amorphous InGaZnO4 generated with a cooling rate of 270 K/ps, O atom (bonded to 2 In, 1 Ga and 1 Zn; to 1 In, 1 Ga and 1 Zn without the defect; 3.87 Å from the defect) at an O vacancy (charge +2; the missing O was bonded to 1 In, 1 Ga and 2 Zn; nearest metals Ga at 2.2 Å, In at 2.4 Å, Zn at 2.7 Å, Zn at 2.9 Å and Ga at 3.3 Å) by r2SCAN (remark: such values missed their lab check; a learned potential made the glass) -> quadrupole coupling C_Q of ¹⁷O -2.75 MHz, field-gradient asymmetry η 0.60
isolated Cu adatom on Ru(0001) with 25% Ga in the top layer by PBEsol (remark: the added element's arrangement is assumed) -> distance to the nearest Ru atom (at its lowest site) 2.52 Å, height above the clean surface's outermost atom (at its lowest site) 1.73 Å, Bader charge (at its lowest site) 0.04 e, magnitude of its Hirshfeld spin moment (at its lowest site) 0.00 μB
amorphous SiO2 surface with an OH density of 4.1 nm⁻², reaction O-H* + MoCl5 → O-MoCl4* + HCl at a full inhibitor layer of bis(dimethylamino)dimethylsilane (bound by SiMe2(NMe2)2 + H* → SiC4H12N* + C2H7N; 2.1 per nm²), less one molecule per cell,, 1.45 nm² cell by r²SCAN+rVV10 (remark: one patch of a glass that a learned potential made; the reference layer relaxed to a lower form; the slab has a lower form) -> reacting H-Cl distance at the transition state 1.41 Å, reacting Mo-O distance at the transition state 2.04 Å, reacting O-H distance at the transition state 1.42 Å, reacting Mo-Cl distance at the transition state 2.68 Å
amorphous WO3 with 4.1 OH per nm² (a model of tungsten's native oxide), reaction Ru(dmpd)2 → C14H21Ru* + H* (by C-H scission; Ru(dmpd)2 = bis(2,4-dimethylpentadienyl)ruthenium), 1.46 nm² cell by r²SCAN+rVV10 (remark: this method missed its lab check on barriers; a higher saddle may lie on the way; an unconfirmed saddle; one patch of a glass that a learned potential made) -> activation barrier (from the adsorbed state) 2.02 eV, transition-state energy (relative to the separated reactants) 0.81 eV
SiO2 on Si(001) (model 4), Si dangling bond (backed by three Si, a centre of the Pb family) near the interface, 1.3 Å into the Si from interface 1, total charge 0, reaction: Si• + H2 → Si-H + H by LC-ωPBE (remark: one path at one site in one model; the released atom ends up bonded, not free; the same calculation in HSE06 missed its lab check) -> forward barrier 0.88 eV, reverse barrier 0.59 eV, reaction energy (final less initial state) 0.29 eV
surface-bound H2 on silicon-terminated Mo5Si3(110) by rev-vdW-DF2 (remark: this method missed its lab check) -> adsorption energy (negative if bound) -0.06 eV
a shorted capacitor of polar (Pca21) HfO2 (001) between Cu(111) electrodes, 8 cation planes thick, fcc Cu strained to fit the film, abrupt single-domain model, polarization counted from cubic fluorite, planes counted from the interface that the polarization points away from by r²SCAN+rVV10 (remark: not checked against measurements; the electrode is strained by up to 5.3%) -> mean cation Bader charge in cation plane 1 2.58 e, mean cation Bader charge in cation plane 2 2.67 e, mean cation Bader charge in cation plane 3 2.66 e, mean cation Bader charge in cation plane 4 2.67 e, mean cation Bader charge in cation plane 5 2.67 e, mean cation Bader charge in cation plane 6 2.67 e
wurtzite Al0.75Sc0.25N with O on 6.25% of the anion sites and compensating vacancies on 2.08% of the cation sites, (0001) film at 0% biaxial strain, one quasi-random Al35Sc12N45O3 cell by r²SCAN+rVV10 (remark: this method missed its lab check) -> optical permittivity perpendicular to c 4.66, optical permittivity along c 4.82
neutral Si–O bond hydrolysis in Si(OSiH3)F2–OSiH3 (SiO2 cluster model) in water, 3 further explicit waters, in pure water, associative path by ωB97M-V/SMD//B3LYP-D4 (remark: this method missed its lab check) -> electronic energy of the third intermediate relative to the separated reactants (adduct) -17.5 kJ/mol, electronic energy of the fourth transition state relative to the separated reactants (Si-O breaks) -12.4 kJ/mol, electronic energy of the product complex relative to the separated reactants -23.8 kJ/mol
an isolated pair of neutral Tc and I atoms, lowest electronic state found, head-on collision, by centre-of-mass energy by scalar-relativistic Hartree-Fock (remark: not checked against measurements) -> distance of closest approach (at 1 eV) 2.144 Å, distance of closest approach (at 3 eV) 2.036 Å, distance of closest approach (at 10 eV) 1.814 Å, distance of closest approach (at 30 eV) 1.560 Å, distance of closest approach (at 100 eV) 1.256 Å, distance of closest approach (at 300 eV) 0.980 Å
amorphous Al2O3 with 7.2 OH per nm², trimethylaluminium adsorbed on a full inhibitor layer of acetic acid (bound by AcOH + OH* → C2H3O2* + H2O; 5.4 per nm²), less one molecule per cell,, 1.11 nm² cell by transition-state theory on rev-vdW-DF2//r²SCAN+rVV10 (remark: not checked against measurements; one patch of a glass that a learned potential made; the reference layer relaxed to a lower form; the slab has a lower form; with estimated vibrations) -> Arrhenius activation energy of molecular desorption (250 °C) 1.22 eV, log10 of the rate constant of molecular desorption in s⁻¹ (150 °C) 4.8, log10 of the rate constant of molecular desorption in s⁻¹ (250 °C) 7.6, log10 of the rate constant of molecular desorption in s⁻¹ (350 °C) 9.5
the gas-phase dissociation MoF3Cl2 → MoF2Cl2 + F by CCSD(T)//ωB97X-D3(BJ) (remark: not checked against measurements; some of this molecule's thresholds have a large triples correction) -> bond dissociation energy at 0 K 3.70 eV
gaseous Pt(SiHCl2)Cl(CO)2 by ωB97X-D3(BJ) -> dipole moment 4.54 D
pentatitanium trisilicide [P63/mcm], bound O–vacancy pair, with the vacancy on the Si site,, O next to 3 Ti, including the vacancy's formation, O taken from O2 gas, removed Si referred to the pure element by r2SCAN (remark: not checked against measurements; a site further from the vacancy may bind it more) -> solution energy (without zero-point energy) -0.87 eV, solution energy (with zero-point energy) -0.86 eV
amorphous oxide of In and Ga in the atomic ratio 1:2, O vacancy holding two H (charge +1; as two H on metals; the missing O was bonded to 1 In and 2 Ga; nearest metals Ga at 1.8 Å, In at 2.4 Å, In at 3.1 Å, Ga at 3.3 Å and Ga at 3.4 Å) by HSE06 (remark: not checked against measurements; a learned potential made the glass) -> energy relative to the mean of the two neighbouring charge states (positive if this form is never stable) 1.84 eV
O vacancy (V_O) in an MIM stack of amorphous SiO2 with Pt(111) electrodes, 10.5 Å from the electrode's outer plane at interface 2, in the amorphous SiO2, at a site bonded to 2 Si, 9.9×10¹³ per cm² by LAK (remark: one site in one model; run without spin; not checked against measurements) -> formation energy at the electrode's Fermi level (against O2 molecules) 5.69 eV, scavenging energy to move this site's O into the electrode (negative if favourable) (between the electrode's inner atoms) 6.24 eV, energy to move this site's O to the nearer interface (negative if favourable) 4.55 eV